Simulation summary

| Compound | System | Functional | Remark | Result |
|---|---|---|---|---|
| gas-phase reaction CrCp(CO)2(NO) → CrCp(CO)2 + NO | - | a collision-limit estimate on CCSD(T)//PBE0-D3(BJ) | not checked against measurements; a large T1 diagnostic | log10 of an upper bound on the high-pressure rate constant in s⁻¹ (200 °C) -14.2; log10 of an upper bound on the high-pressure rate constant in s⁻¹ (300 °C) -8.3; log10 of an upper bound on the high-pressure rate constant in s⁻¹ (400 °C) -4.1 |
| gas-phase reaction Zr(NEtMe)(OMe)3 → Zr(OMe)3 + NEtMe | - | a collision-limit estimate on CCSD(T)//PBE0-D3(BJ) | not checked against measurements | log10 of an upper bound on the high-pressure rate constant in s⁻¹ (200 °C) -19.2; log10 of an upper bound on the high-pressure rate constant in s⁻¹ (300 °C) -12.2; log10 of an upper bound on the high-pressure rate constant in s⁻¹ (400 °C) -7.3 |
| gas-phase reaction InCpCl2 → InCpCl + Cl | - | a collision-limit estimate on CCSD(T)//PBE0-D3(BJ) | not checked against measurements | log10 of an upper bound on the high-pressure rate constant in s⁻¹ (200 °C) -21.7; log10 of an upper bound on the high-pressure rate constant in s⁻¹ (300 °C) -14.9; log10 of an upper bound on the high-pressure rate constant in s⁻¹ (400 °C) -10.1 |
| gas-phase reaction NbF5(py) → NbF5 + pyridine | py: pyridine | a collision-limit estimate on PBE0-D3(BJ) | not checked against measurements | log10 of an upper bound on the high-pressure rate constant in s⁻¹ (200 °C) 5.2; log10 of an upper bound on the high-pressure rate constant in s⁻¹ (300 °C) 7.5; log10 of an upper bound on the high-pressure rate constant in s⁻¹ (400 °C) 9.1 |
| gas-phase reaction Mg(OEt)2 → Mg(OEt) + OEt | - | a collision-limit estimate on ωB97M-V//PBE0-D3(BJ) | not checked against measurements | log10 of an upper bound on the high-pressure rate constant in s⁻¹ (200 °C) -24.3; log10 of an upper bound on the high-pressure rate constant in s⁻¹ (300 °C) -16.7; log10 of an upper bound on the high-pressure rate constant in s⁻¹ (400 °C) -11.4 |
| gas-phase reaction TaMeF4 → TaF4 + Me | - | a collision-limit estimate on ωB97M-V//PBE0-D3(BJ) | not checked against measurements | log10 of an upper bound on the high-pressure rate constant in s⁻¹ (200 °C) -13.8; log10 of an upper bound on the high-pressure rate constant in s⁻¹ (300 °C) -8.2; log10 of an upper bound on the high-pressure rate constant in s⁻¹ (400 °C) -4.3 |
| gas-phase reaction TeCl → Te + Cl | - | a collision-limit estimate on PBE0-D3(BJ) | not checked against measurements; spin-orbit coupling is treated only roughly | log10 of an upper bound on the high-pressure rate constant in s⁻¹ (200 °C) -14.9; log10 of an upper bound on the high-pressure rate constant in s⁻¹ (300 °C) -9.7; log10 of an upper bound on the high-pressure rate constant in s⁻¹ (400 °C) -6.1 |
| gas-phase reaction [GaCl2(NEtMe)]2 → 2 GaCl2(NEtMe) | - | a collision-limit estimate on ωB97M-V//PBE0-D3(BJ) | not checked against measurements | log10 of an upper bound on the high-pressure rate constant in s⁻¹ (200 °C) -5.1; log10 of an upper bound on the high-pressure rate constant in s⁻¹ (300 °C) -0.5; log10 of an upper bound on the high-pressure rate constant in s⁻¹ (400 °C) 2.7 |
| gas-phase reaction ScCl2(OMe) → ScCl2 + OMe | - | a collision-limit estimate on r²SCAN-D4//PBE0-D3(BJ) | not checked against measurements | log10 of an upper bound on the high-pressure rate constant in s⁻¹ (200 °C) -34.6; log10 of an upper bound on the high-pressure rate constant in s⁻¹ (300 °C) -25.4; log10 of an upper bound on the high-pressure rate constant in s⁻¹ (400 °C) -19.0 |
| the gas-phase reaction Pt(iPr-amd)2 → Pt(iPr-amd) + iPr-amd | iPr-amd: N,N'-diisopropylacetamidinato | a collision-limit estimate on ωB97M(2)//PBE0-D3(BJ) | not checked against measurements | log10 of an upper bound on the high-pressure rate constant in s⁻¹ (200 °C) -29.1; log10 of an upper bound on the high-pressure rate constant in s⁻¹ (300 °C) -20.1; log10 of an upper bound on the high-pressure rate constant in s⁻¹ (400 °C) -13.8 |
| gas-phase reaction SO2Cl2 → SOCl2 + O | - | a collision-limit estimate on PBE0-D3(BJ) | not checked against measurements | log10 of an upper bound on the high-pressure rate constant in s⁻¹ (200 °C) -24.9; log10 of an upper bound on the high-pressure rate constant in s⁻¹ (300 °C) -17.4; log10 of an upper bound on the high-pressure rate constant in s⁻¹ (400 °C) -12.1 |
| gas-phase reaction AlF3 → AlF2 + F | - | a collision-limit estimate on ωB97M(2)//PBE0-D3(BJ) | not checked against measurements | log10 of an upper bound on the high-pressure rate constant in s⁻¹ (200 °C) -52.1; log10 of an upper bound on the high-pressure rate constant in s⁻¹ (300 °C) -40.0; log10 of an upper bound on the high-pressure rate constant in s⁻¹ (400 °C) -31.4 |
| gas-phase reaction HfCl3(NC4H8) → HfCl3 + NC4H8 | NC4H8: pyrrolidino | a collision-limit estimate on CCSD(T)//PBE0-D3(BJ) | not checked against measurements | log10 of an upper bound on the high-pressure rate constant in s⁻¹ (200 °C) -26.0; log10 of an upper bound on the high-pressure rate constant in s⁻¹ (300 °C) -18.2; log10 of an upper bound on the high-pressure rate constant in s⁻¹ (400 °C) -12.6 |
| gas-phase reaction Ge(nacnac)2 → Ge(nacnac) + nacnac | nacnac: N,N'-dimethyl-2,4-pentanediiminato | a collision-limit estimate on r²SCAN-D4//PBE0-D3(BJ) | not checked against measurements; a ground state's spin is unsure | log10 of an upper bound on the high-pressure rate constant in s⁻¹ (200 °C) 7.7; log10 of an upper bound on the high-pressure rate constant in s⁻¹ (300 °C) 10.1; log10 of an upper bound on the high-pressure rate constant in s⁻¹ (400 °C) 11.8 |
| the gas-phase reaction [V(OiPr)4]2 → 2 V(OiPr)4 | - | a collision-limit estimate on r²SCAN-D4//PBE0-D3(BJ) | not checked against measurements; a ground state's spin is unsure | log10 of an upper bound on the high-pressure rate constant in s⁻¹ (200 °C) 12.8 |
| the gas-phase reaction HfMe → Hf + Me | - | a collision-limit estimate on ωB97M-V//PBE0-D3(BJ) | not checked against measurements; spin-orbit coupling is treated only roughly | log10 of an upper bound on the high-pressure rate constant in s⁻¹ (200 °C) -13.6; log10 of an upper bound on the high-pressure rate constant in s⁻¹ (300 °C) -8.5; log10 of an upper bound on the high-pressure rate constant in s⁻¹ (400 °C) -4.9 |
| the gas-phase reaction PMe2Et → PMe2 + Et | - | a collision-limit estimate on CCSD(T)//PBE0-D3(BJ) | not checked against measurements | log10 of an upper bound on the high-pressure rate constant in s⁻¹ (200 °C) -13.0; log10 of an upper bound on the high-pressure rate constant in s⁻¹ (300 °C) -7.3; log10 of an upper bound on the high-pressure rate constant in s⁻¹ (400 °C) -3.3 |
| the gas-phase reaction ScCp2(NH2) → ScCp2 + NH2 | - | a collision-limit estimate on CCSD(T)//PBE0-D3(BJ) | not checked against measurements | log10 of an upper bound on the high-pressure rate constant in s⁻¹ (200 °C) -25.6; log10 of an upper bound on the high-pressure rate constant in s⁻¹ (300 °C) -18.0; log10 of an upper bound on the high-pressure rate constant in s⁻¹ (400 °C) -12.6 |
| gas-phase reaction AlF3(PMe3) → AlF3 + PMe3 | - | a collision-limit estimate on CCSD(T)//PBE0-D3(BJ) | not checked against measurements | log10 of an upper bound on the high-pressure rate constant in s⁻¹ (200 °C) 2.3; log10 of an upper bound on the high-pressure rate constant in s⁻¹ (300 °C) 5.0; log10 of an upper bound on the high-pressure rate constant in s⁻¹ (400 °C) 6.9 |
| gas-phase reaction GaEt3(py) → GaEt3 + pyridine | py: pyridine | a collision-limit estimate on ωB97M-V//PBE0-D3(BJ) | not checked against measurements | log10 of an upper bound on the high-pressure rate constant in s⁻¹ (200 °C) 9.6; log10 of an upper bound on the high-pressure rate constant in s⁻¹ (300 °C) 11.1; log10 of an upper bound on the high-pressure rate constant in s⁻¹ (400 °C) 12.2 |
| gas-phase reaction GaEtCl2 → GaCl2 + Et | - | a collision-limit estimate on r²SCAN-D4//PBE0-D3(BJ) | not checked against measurements | log10 of an upper bound on the high-pressure rate constant in s⁻¹ (200 °C) -10.5; log10 of an upper bound on the high-pressure rate constant in s⁻¹ (300 °C) -5.2; log10 of an upper bound on the high-pressure rate constant in s⁻¹ (400 °C) -1.6 |
| gas-phase reaction [GaEtCl2]2 → 2 GaEtCl2 | - | a collision-limit estimate on r²SCAN-D4//PBE0-D3(BJ) | not checked against measurements | log10 of an upper bound on the high-pressure rate constant in s⁻¹ (200 °C) 7.9; log10 of an upper bound on the high-pressure rate constant in s⁻¹ (300 °C) 10.0; log10 of an upper bound on the high-pressure rate constant in s⁻¹ (400 °C) 11.4 |
| gas-phase reaction Nb(iBu)F4 → NbF4 + iBu | - | a collision-limit estimate on ωB97M-V//PBE0-D3(BJ) | not checked against measurements | log10 of an upper bound on the high-pressure rate constant in s⁻¹ (200 °C) -4.4; log10 of an upper bound on the high-pressure rate constant in s⁻¹ (300 °C) -0.1; log10 of an upper bound on the high-pressure rate constant in s⁻¹ (400 °C) 2.9 |
| gas-phase reaction TaCl4(OSiH3) → TaCl3(OSiH3) + Cl | - | a collision-limit estimate on PBE0-D3(BJ) | not checked against measurements | log10 of an upper bound on the high-pressure rate constant in s⁻¹ (200 °C) -23.9; log10 of an upper bound on the high-pressure rate constant in s⁻¹ (300 °C) -16.7; log10 of an upper bound on the high-pressure rate constant in s⁻¹ (400 °C) -11.7 |